compound	space group	system	theory	remark	result
Ag2ClF	No. 123	-	SevenNet-l3i5 (machine-learned potential)	-	formation energy from the elements -0.7 eV atom⁻¹
ScInTe3	P3m1	-	PET-OMAD-S+D3(BJ) (machine-learned potential)	-	formation energy from the elements -0.5 eV atom⁻¹
MoSeTe	No. 187	under biaxial strain of +2% in the (0001) plane, other dimensions fixed	PBE0@PBE	-	calculated direct gap Eg,dir 1.676 eV
B6P	R-3m	at 1.5 GPa	DFT (PBE)	-	calculated direct gap Eg,dir 2.527 eV
GaAlSb2	No. 156	(11-20) biaxial strain, ε = -3%	PBE0	-	calculated direct gap Eg,dir 1.094 eV
WTe2 (tungsten ditelluride)	-	nanosheet, uniaxial strain of +2% in the sheet plane, transverse to the shortest primitive vector	DFT (PBE)	-	electronic density of states near the Fermi level (within about 0.2 eV) 0.188 states/eV per atom; E_strain 4.684 meV atom⁻¹; σ2D (uniaxial, tensile positive) 2.051 N/m
SnSi3C2Ge2	Cm	-	PET-OMAD-S (machine-learned potential)	-	frequency of the lowest Γ-point optical mode (negative values denote imaginary frequencies) 37.76 cm-1
PbCd2S2Se	P3m1	-	MACE-MPA-0 (machine-learned potential)	without LO-TO splitting	highest optical phonon frequency at Γ 229 cm-1